{"compound": "SiH2I2 on unpassivated GaN(10-10)", "system": "coverage 1.01 × 10¹⁴ cm⁻², molecular state", "method": "HSE06-D3//r²SCAN+rVV10", "remark": "not checked against measurements; at best metastable, as a reacted form is lower in r2SCAN+rVV10", "adsorption energy (negative if bound) [eV]": -1.32}
{"compound": "bare Si0.5Ge0.5(100), with buckled dimers (p(2×2))", "system": "Si atom (bonded to 3 Cl and Si, and to Ge of the surface) of intact adsorbed Si2Cl6, coverage 0.82 per nm²", "method": "r²SCAN+rVV10", "remark": "one random arrangement of the alloy; at best metastable, as a reacted form is lower", "shortest bond length Si-Cl [Å]": 2.10, "longest bond length Si-Cl [Å]": 2.20, "bond length Si-Si [Å]": 2.47, "bond length Si-Ge (to the surface) [Å]": 2.42, "height above the adsorbate-free surface's top heavy atom [Å]": 1.7}
{"compound": "silicon vacancy (V_Si) in the vicinity of the Si(001)-Si2N2O interface", "system": "0.9 Å into the Si from interface 2, at a site bonded to 1 N + 1 O + 2 Si", "method": "r²SCAN", "remark": "one site in one model; includes a wider rearrangement of the stack; the carrier is trapped on other atoms nearby; a broken-symmetry spin state; the same calculation in HSE06 missed its lab check", "effective correlation energy U (charge -1) [eV]": 0.53}
{"compound": "fluorinated m-HfO2(001) with 7.6 bridging F/nm²", "system": "F atom (bonded to Hf of the surface) of reacted ClF3 (split into ClF2 (on O) and F (on Hf)), coverage 0.95 × 10¹⁴ cm⁻²", "method": "HSE06 ΔSCF on r²SCAN+rVV10 geometries", "remark": "its lab check passed, but had no case like this; one of several forms of this termination; the surface is metastable, as it has a lower form; other products may be lower", "core-level F 1s binding energy (from the vacuum level of the adsorbate-free surface, calibrated to one measured line) [eV]": 689.84}
{"compound": "hydroxyl-terminated α-Al2O3(0001) at a bridging OH coverage of 15.3 nm⁻²", "system": "O atom (in C6H14O3V; bonded to C and V; accepting an H bond from O; one of 2 alike) of the adsorbed product of the step O-H* + VO(OiPr)3 → O-VO(OiPr)2* + iPrOH, coverage 0.73 × 10¹⁴ cm⁻²", "method": "HSE06 ΔSCF on r²SCAN+rVV10 geometries", "remark": "its lab check passed, but had no case like this; the product may have lower forms", "core-level O 1s binding energy (from the vacuum level of the adsorbate-free surface, calibrated to one measured line) [eV]": 536.01, "core-level O 1s binding-energy shift (relative to the substrate's own line) [eV]": 1.85}
{"compound": "an O vacancy in amorphous In-Ga-Zn oxide (In:Ga:Zn = 5:1:3)", "system": "168-atom sample no. 2", "method": "HSE06 + transition-state theory with r²SCAN prefactors", "remark": "a learned potential made the glass; not checked against measurements; corrected for the glass's own relaxation", "activation energy of the defect's diffusivity (charge +2, 100 to 400 °C) [eV]": 1.30, "log10 of the diffusivity's Arrhenius prefactor in cm²/s (charge +2, 100 to 400 °C)": -1.3}
{"compound": "diffusion of the pair of substitutional S and a vacancy on Si sites along the coincidence interface of C54 TiSi2(001) with bcc Ta(110)", "system": "matched at 6:15 surface cells, rotated by 10.7°, Ta strained by 1.6% and 0.2%, with a the shortest axis and c the longest", "method": "PBEsol", "remark": "the same calculation in r2SCAN missed its lab check; an idealized interface", "segregation energy from the same defect in bulk TiSi2 (negative if bound) [eV]": -2.12}
{"compound": "silicon-rich hydrogenated amorphous silicon nitride (SiN:H) with 13% H (modelled as Si52N56H16)", "system": "reaction Si-Si + NH3 → Si-NH2 + H-Si of one molecule with one Si-Si bond, at one 2.37 Å bond picked for a low product, with the attacked Si bonded to 3 N and 1 Si, and the leaving Si to 3 N and 1 Si at angles of 98°, 98° and 117° to the bond", "method": "transition-state theory on r²SCAN+rVV10", "remark": "not checked against measurements; the glass is a bond-switching model; other bonds change too; includes the molecule's move from another atom, where it may react more easily; no tunnelling or back reaction", "log10 of the prefactor in s⁻¹ (including the zero-point term, 25 °C)": 15.5, "log10 of the rate constant in s⁻¹ (once the molecule is beside the bond, 400 °C)": 0.4, "log10 of the prefactor in s⁻¹ (including the zero-point term, 400 °C)": 14.2, "log10 of the rate constant in s⁻¹ (once the molecule is beside the bond, 900 °C)": 5.9, "log10 of the prefactor in s⁻¹ (including the zero-point term, 900 °C)": 13.8}
{"compound": "fluorine-passivated Si(100)-2×1 surface with one fluorine atom on each dimer atom", "system": "etch step (*Si)2SiF2 + Br2(g) → (*Si)SiBrF2 + *SiBr (Br2 breaking the Si-Si back bond; once the site has reacted with 1 F2), simulation box with 1.18 nm² in-plane area", "method": "r²SCAN+rVV10", "Si-Br distance at the transition state (a bond that the reaction forms, shorter of two) [Å]": 2.76, "Si-Br distance at the transition state (a bond that the reaction forms, longer of two) [Å]": 4.35, "Br-Br distance at the transition state (a bond that the reaction breaks) [Å]": 2.51, "Si-Si distance at the transition state (a bond that the reaction breaks) [Å]": 2.92}
{"compound": "solid Cu3(C11H24N3)2(NMe2) (C11H24N3 has SMILES CN(C)C(=NC(C)(C)C)[N-]C(C)(C)C)", "system": "molecular crystal, space group P21/c, Z = 4 in the primitive cell", "method": "PBE0-D4//rev-vdW-DF2", "remark": "the same calculation in rev-vdW-DF2 missed its lab check on differences between like compounds", "static sublimation energy (no vibrations) [kJ/mol]": 123.6, "sublimation enthalpy at 298 K (estimated as the static energy minus 2RT) [kJ/mol]": 118.6, "D4 dispersion part of the static sublimation energy [kJ/mol]": 155.1}
{"compound": "h-BN", "space_group": "P63/mmc", "system": "N on B's site, at the measured lattice, charge -1, spin 1/2, about Cs symmetry, nucleus: N with 2 B at 1.38 Å, 2.19 Å from the atom with the most spin", "method": "HSE06", "remark": "a lower, rearranged state exists; the sign means little, as η is near 1", "quadrupole coupling eQVzz/h of ¹⁴N [MHz]": -2.09, "field-gradient asymmetry η": 0.96}
{"compound": "hexagonal La2O3", "system": "Al_La-N_O complex, charge +4, at a 4-fold site of O, C1 symmetry, local vibrational mode: the 3rd highest of 6, mainly a stretch of O-Al", "method": "r²SCAN", "remark": "its lab check passed, but had no case like this", "harmonic wavenumber [cm-1]": 769, "harmonic wavenumber (¹⁸O in place of ¹⁶O at an O 1.75 Å from the defect's Al) [cm-1]": 753}
{"compound": "HCl adsorbed on Ru(0001) with an Cl precoverage of 5.9 nm⁻²", "system": "slab area 1.02 × 10⁻¹⁴ cm² per cell", "method": "optB88-vdW//rev-vdW-DF2", "remark": "the same calculation in rev-vdW-DF2 missed its lab check on clean surfaces", "adsorption energy (negative if bound) [eV]": -0.62}
{"compound": "argutite (GeO2)", "system": "Mo_Ge, charge +1, spin 1/2, about D2h symmetry, nucleus: Ge with 6 O at 1.87 to 1.94 Å, 3.47 Å from the atom with the most spin, mean of 4 alike", "method": "DD-PBE0 on HSE06 geometries", "remark": "the isotropic part lacks core polarization", "isotropic ⁷³Ge hyperfine coupling a [MHz]": -8.22, "axial ⁷³Ge hyperfine coupling b (A∥ = a + 2b) [MHz]": -0.39}
{"compound": "MgO", "space_group": "Fm-3m", "system": "B on Mg's site next to B on Mg's site, charge -1, spin 1/2, about C2v symmetry, nucleus: Mg with 6 O at 2.05 to 2.20 Å, 2.7 Å from the atom with the most spin, mean of 4 alike", "method": "PBEsol on HSE06 geometries", "remark": "the isotropic part lacks core polarization", "isotropic ²⁵Mg hyperfine coupling a [MHz]": 0.62, "axial ²⁵Mg hyperfine coupling b (A∥ = a + 2b) [MHz]": -0.12}
{"compound": "the gas-phase dissociation ZrH(vinyl)3 → ZrH(vinyl)2 + C2H3", "method": "r²SCAN-D4//ωB97X-D3(BJ)", "remark": "not checked against measurements", "bond dissociation energy at 0 K [eV]": 3.24}
{"compound": "amorphous indium gallium oxide with an atomic In:Ga ratio of 1:1", "system": "In atom (with a share of the trapped electrons; neighbours O at 2.15, 2.18, 2.23 and 2.27 Å; nearest metal In at 2.77 Å; 3.96 Å from the defect) at interstitial H (charge -1; as a hydroxyl; nearest metals Ga at 2.4 Å, In at 2.5 Å, In at 2.6 Å, Ga at 2.6 Å and Ga at 2.8 Å)", "method": "r²SCAN", "remark": "such values missed their lab check, which had only other elements; a learned potential made the glass; it may ionize in a larger cell; metals trap two of the electrons, and in HSE06 such forms are almost never as stable as charge +1; includes a lasting rearrangement of the glass", "quadrupole coupling C_Q of ¹¹⁵In [MHz]": -252, "field-gradient asymmetry η": 0.84}
{"compound": "bare tetragonal SrTiO3(001), SrO-ended", "system": "ordered monolayer of the amine C8H19N (R-NH2 → RNH2*, R = octyl), 4.95 molecules/nm², 3 per cell", "method": "optB88-vdW on rev-vdW-DF2 geometries", "remark": "not checked against measurements", "reaction energy per molecule (from the uncoated surface and the gas, negative if favourable) [eV]": -1.66}
{"compound": "amorphous gallium zinc oxide with an atomic Ga:Zn ratio of 1:2", "system": "O atom (of a hydroxyl; neighbours Zn at 2.05 Å (which has 4 O), Ga at 2.19 Å (5 O), Zn at 2.19 Å (5 O); H at 0.968 Å; 0.97 Å from the defect) at interstitial H (charge -1; as a hydroxyl; nearest metals Zn at 2.5 Å, Zn at 2.6 Å, Ga at 2.7 Å, Zn at 2.7 Å and Ga at 2.7 Å)", "method": "HSE06 ΔSCF on r²SCAN geometries", "remark": "a learned potential made the glass; metals trap two of the electrons, and in HSE06 such forms are almost never as stable as charge +1; includes a lasting rearrangement of the glass; without the cell's charged background, about 0.2 eV higher per unit of positive charge", "core-level O 1s binding-energy shift (relative to its element's mean in the defect-free film) [eV]": 1.36}
{"compound": "superlattice of alternating (110) layers of perovskite SrTiO3 and SrHfO3", "system": "m = 3 and n = 1 cation layers, stress σ = 0, P21", "method": "PBEsol", "remark": "not checked against measurements", "lowest zone-center optical phonon (80-atom cell, no LO-TO splitting) [cm-1]": 36, "highest zone-center optical phonon (80-atom cell, no LO-TO splitting) [cm-1]": 858}
{"compound": "Si3Ge (P-4m2) doped with zinc to 7.5×10²⁰ cm⁻³ (6.25% of the germanium sites)", "system": "periodically doped ordered alloy, neutral impurities, r2SCAN cell parameters from before doping, excluding SOC", "method": "HSE06 on r²SCAN geometries", "remark": "this method missed its lab check", "calculated change in the band gap on doping (between the host-like band edges) [eV]": -0.227}
{"compound": "AlClI2(a) → AlClI(a) + I(a) on the Al-terminated (100) face of NiAl", "method": "harmonic transition-state theory on optB88-vdW//rev-vdW-DF2", "remark": "the same calculation in rev-vdW-DF2 missed its lab check on barriers; no saddle, as the path falls straight to the products", "log10 of the forward rate constant in s⁻¹ (200 °C)": 12.5, "log10 of the forward rate constant in s⁻¹ (300 °C)": 12.5, "log10 of the forward rate constant in s⁻¹ (400 °C)": 12.5, "log10 of the backward rate constant in s⁻¹ (300 °C, per site at unit coverages)": 10.8, "log10 of the reaction probability per collision from the gas (300 °C)": 0.0}
{"compound": "beta-Ga2O3", "system": "Ir_Ga, neutral defects on octahedrally coordinated Ga sites at 1×10²⁰ cm⁻³", "method": "PBEsol (partly with r²SCAN force constants) + T-matrix and Boltzmann transport", "remark": "the same calculation in r2SCAN missed its lab check; the longest shear waves are probably too slow", "mean phonon-defect scattering rate from the force-constant change alone (1 THz) [ns⁻¹]": 0.13}
{"compound": "product complex of the gas-phase protolysis Rh(EtCp)(chd) + HCl → Rh(chd)Cl + EtCpH", "system": "singlet; EtCpH: 1-ethylcyclopentadiene, chd: 1,3-cyclohexadiene", "method": "ωB97X-D3(BJ)", "entropy at 298 K and 1 bar relative to the separated reactants [J/(mol K)]": -156.7, "total Hirshfeld charge on the first reactant's atoms [e]": 0.32}